Simulation summary

With r²SCAN, we obtain for cubic strontium ferrate(IV) an elastic modulus C44 of 115.0 GPa, a maximum spin magnetic moment on a single atom of 3.362 μ_B, a ν_H of 0.228, a polycrystalline longitudinal sound velocity of 7.253 km s⁻¹, a transverse elastic wave velocity in the polycrystal of 4.306 km s⁻¹ and an elastic-constant Debye temperature T_D of 633.2 K. When it is measured, the ordered moment is 2.7 μB (cubic perovskite, for Fe, 77 K, stoichiometric, helical order).
Calculations on molybdenum with GGA-PBEsol yield an elastic modulus C44 of 108.8 GPa. Experiment gives Mo (Im-3m) a C44 of 111 GPa (single crystal, 298 K).
With SevenNet-l3i5 (machine-learned potential), we obtain for hexagonal Co₆TiSiGe₅ in P6mm, No. 183 an elastic modulus C44 of 59.78 GPa, a ν_H of 0.325, a polycrystalline longitudinal sound velocity of 5.831 km s⁻¹, a transverse elastic wave velocity in the polycrystal of 2.967 km s⁻¹ and an elastic-constant Debye temperature T_D of 423.2 K.
With r²SCAN, we obtain for B2 nickel monoaluminide an elastic modulus C44 of 135.3 GPa, a ν_H of 0.294, a polycrystalline longitudinal sound velocity of 6.884 km s⁻¹, a transverse elastic wave velocity in the polycrystal of 3.716 km s⁻¹ and an elastic-constant Debye temperature T_D of 543.7 K. Experimentally, NiAl (Pm-3m) has a C44 of 112 GPa (B2, single crystal, 298 K) and a Poisson's ratio of 0.313 (298 K).
Calculations on Ta3Nb3C2S4 in P-3m1 with MACE-MPA-0 (machine-learned potential) yield an elastic modulus C44 of 16.84 GPa, a ν_H of 0.387, a polycrystalline longitudinal sound velocity of 4.984 km s⁻¹, a transverse elastic wave velocity in the polycrystal of 2.137 km s⁻¹ and an elastic-constant Debye temperature T_D of 294.7 K.
Calculations on rhombohedral ScInN₂ in R-3m, No. 166 with PET-OMAD-S+D3(BJ) (machine-learned potential) yield an elastic modulus C44 of 108.1 GPa, a ν_H of 0.245, a polycrystalline longitudinal sound velocity of 7.306 km s⁻¹, a transverse elastic wave velocity in the polycrystal of 4.244 km s⁻¹ and an elastic-constant Debye temperature T_D of 619.9 K.
With PET-OMat-S (machine-learned potential), we obtain for trigonal InGa₂As₂Bi in P3m1, No. 156 an elastic modulus C44 of 18.71 GPa.
Calculations on rhombohedral ScIn₂GaO₆ in R3, No. 146 with SevenNet-l3i5 (machine-learned potential) yield an elastic modulus C44 of 62.01 GPa, a ν_H of 0.325, a polycrystalline longitudinal sound velocity of 6.464 km s⁻¹, a transverse elastic wave velocity in the polycrystal of 3.293 km s⁻¹ and an elastic-constant Debye temperature T_D of 478.4 K.
Calculations on tetragonal Fe₂CoNi₂ in I4mm, No. 107 with MACE-MPA-0 (machine-learned potential) yield an elastic modulus C44 of 119.6 GPa, a ν_H of 0.330, a polycrystalline longitudinal sound velocity of 5.466 km s⁻¹, a transverse elastic wave velocity in the polycrystal of 2.754 km s⁻¹ and an elastic-constant Debye temperature T_D of 409.1 K.
With PET-MAD-S 1.6 (machine-learned potential), we obtain for rhombohedral In₇CCl₁₂ in R-3, No. 148 an elastic modulus C44 of 7.89 GPa.
With GGA-PBEsol, we obtain for cubic TaTiW₂ in F-43m, No. 216 an elastic modulus C44 of 80.18 GPa, a ν_H of 0.345, a polycrystalline longitudinal sound velocity of 4.727 km s⁻¹, a transverse elastic wave velocity in the polycrystal of 2.296 km s⁻¹ and an elastic-constant Debye temperature T_D of 304.5 K.
Calculations on tetragonal SrHfSb₂Te₂ in P4mm, No. 99 with PET-OMAD-S (machine-learned potential) yield an elastic modulus C44 of 23.05 GPa, a ν_H of 0.286, a polycrystalline longitudinal sound velocity of 3.271 km s⁻¹, a transverse elastic wave velocity in the polycrystal of 1.790 km s⁻¹ and an elastic-constant Debye temperature T_D of 196.8 K.